Calculated properties

At the DFT (PBE) level, a sheet of SnSiSSe3 (remark: doubtful) shows an EA of 5.6 eV.

At the DFT (PBEsol) level, the (11-20) surface of ordered ZnS0.5Se0.5 (#160) (film thickness 3.9 Å) shows an EA of 3.3 eV.

At the HSE06@PBE level, the (10-10) surface of w-boron nitride (film thickness 6.6 Å) shows an EA of 1.1 eV. When BN (cubic, F-43m) is measured, the electron affinity is -0.3 eV.

According to PBE+D3(BJ), a 2D form of ordered YBiSe1.5Te1.5 (#8) (2-layer-thick film) (remark: doubtful) has an EA of 3.7 eV.

According to PW91, the (10-10) surface of hexagonal zinc telluride (#186) (film thickness 7.5 Å) has an EA of 3.6 eV. Measurements on ZnTe (F-43m) find an electron affinity of 3.5 eV (300 K).

According to DFT (PBEsol), the (11-20) surface of PbSnSeTe (#160) (film thickness 8.7 Å) has an EA of 3.9 eV.

At the DFT (r2SCAN) level, the neutral S_Te defect in a sheet of WSTe (36-atom supercell) (remark: doubtful) shows an EA of 3.2 eV.

According to HSE06@PBE, the Sb_Se defect in a sheet of ordered AlTe0.5Se0.5 (site fraction 1/9) (remark: doubtful) has an EA of 4.7 eV.